| compound | case | theory | remark | result |
|---|---|---|---|---|
| amorphous In-Ga-Zn-O (In:Ga:Zn = 1:2:1) | O atom (neighbours Zn at 1.95 Å (which has 4 O), Ga at 1.95 Å (5 O), Ga at 2.02 Å (5 O), Zn at 2.03 Å (4 O)), no defects, quench #8, broadening = 1 eV, energy calibrated to expt. ZnO peak | r2SCAN with half a core hole | not checked against measurements; a learned potential made the glass | peak cross-section of the O K-edge absorption (1st of 2 peaks) 1.44 Mb; peak cross-section of the O K-edge absorption (2nd of 2 peaks) 0.74 Mb |
| Ti substituting for Si at the coincidence interface of Si-terminated CoSi₂(111) with two sheets of graphene | solute coverage of one atom per 1.10 nm², surface unit cells matched 3:7, relative rotation 10.9°, 0.1% and 0.1% strain on graphene | r2SCAN+rVV10 | not checked against measurements; an idealized interface, with no sites tried inside the graphene | segregation energy from a substitutional site in bulk CoSi2 (negative if bound) (most stable site) -0.21 eV |
| extra Ni atom in organosilicate glass (SiCOH) whose bridges are one-quarter CH₂ | q = 0, average of the lowest-energy sites of the cells | PBEsol on r2SCAN geometries | not checked against measurements; the glass is a bond-switching model | solution energy (against bulk Ni) 2.86 eV; solution energy (against a free Ni atom) -2.60 eV |
| amorphous In-Ga-Zn-O (In:Ga:Zn = 5:1:6) | O atom (bonded to 1 In and 3 Zn; 3.25 Å from the defect) at interstitial H (charge +1; as a hydroxyl; nearest metals In at 2.4 Å, Zn at 2.5 Å, In at 2.6 Å, In at 2.7 Å and In at 3.0 Å) | LAK on r2SCAN geometries | such values missed their lab check; a learned potential made the glass | quadrupole coupling C_Q of ¹⁷O 2.23 MHz |
| amorphous In-Ga-Zn-O (In:Ga:Zn = 10:1:1) | Zn atom (bonded to 5 O; 3.84 Å from the defect) at an O vacancy (charge 0; the missing O was bonded to 3 In and 1 Ga; nearest metals Ga at 1.7 Å, In at 1.9 Å, In at 2.4 Å, In at 2.9 Å and In at 3.5 Å) | DFT (r2SCAN) | not checked against measurements; a learned potential made the glass; with the core hole its sign may differ | initial-state Zn 1s binding-energy shift (relative to its element's mean in the defect-free film) 0.14 eV; initial-state Zn 1s binding-energy shift (relative to the same atom without the defect) 0.02 eV |
| the reaction Hf(CH3)* → Hf(CH2)* + H* on Si-terminated HfSi(210) (axes b < c < a) | - | optB88-vdW//rev-vdW-DF2 | the same calculation in rev-vdW-DF2 missed its lab check | activation barrier from the adsorbed reactant 1.06 eV |
| amorphous In-Ga-Zn-O (In:Ga:Zn = 3:1:1) | O atom (bonded to 3 In and 1 Zn at 2.00 to 2.33 Å), sample 7, generated by quenching, no defect introduced | r2SCAN with semicore states | such values missed their lab check; a learned potential made the glass | quadrupole coupling C_Q of ¹⁷O 1.14 MHz |
| gas-phase conversion of Nb(CH₃O)₅ to Nb(NH₂NH)(CH₃O)₄ via protonolysis by N₂H₄ with release of CH₃OH | - | transition-state theory with Eckart tunneling on r2SCAN-D4//ωB97X-D3(BJ) | the same calculation in ωB97M-V missed its lab check on rates | log10 of the rate constant in cm³ molecule⁻¹ s⁻¹ (100 °C, high-pressure limit) -16.2; log10 of the rate constant in cm³ molecule⁻¹ s⁻¹ (200 °C, high-pressure limit) -16.0; log10 of the rate constant in cm³ molecule⁻¹ s⁻¹ (300 °C, high-pressure limit) -15.8; log10 of the rate constant in cm³ molecule⁻¹ s⁻¹ (400 °C, high-pressure limit) -15.6 |
| Al-terminated NiAl(100) with an adlayer of NH₂ | supercell area of 1.0 nm² | optB88-vdW//rev-vdW-DF2 | not checked against measurements | mean formation energy per adsorbate (1.0 per nm², against NH3(g) and H2(g)) -1.84 eV; mean formation energy per adsorbate (4.0 per nm², against NH3(g) and H2(g)) -1.64 eV; mean formation energy per adsorbate (6.0 per nm², against NH3(g) and H2(g)) -1.49 eV; mean formation energy per adsorbate (8.0 per nm², against NH3(g) and H2(g)) -1.37 eV; mean formation energy per adsorbate (10.0 per nm², against NH3(g) and H2(g)) -1.25 eV; mean formation energy per adsorbate (12.1 per nm², against NH3(g) and H2(g)) -1.15 eV |
| initially bare Si(111)-(2×2) adatom–rest-atom surface after adsorption of 2.0 HCl per nm² | 1.53 nm² supercell | r2SCAN+rVV10 | a rebuilt layer, which a real surface needn't reach | mean Bader charge before the modification (surface Si bonded to 1 Cl of the added atoms) 0.13 e; mean Bader charge after the modification (surface Si bonded to 1 Cl of the added atoms) 0.78 e; mean length of the intact back bonds to Si before the modification (surface Si bonded to 1 Cl of the added atoms) 2.458 Å; mean length of the intact back bonds to Si after the modification (surface Si bonded to 1 Cl of the added atoms) 2.472 Å |
| initially bare Al(100), after adsorbing 12.6 S per nm² | reaction H2S(g) → S(surface) + H2(g), 1.27 nm² cell | rev-vdW-DF2//r2SCAN+rVV10 | r2SCAN+rVV10 missed its lab check; a rebuilt layer, which a real surface needn't reach | mean reaction energy (from zero up to this coverage) -1.81 eV |
| gas-phase dissociation Zr(OMe)4(OMe2) → Zr(OMe)4 + Me2O | - | B2GP-PLYP-D3(BJ)//ωB97X-D3(BJ) | not checked against measurements | bond dissociation energy at 0 K 0.47 eV |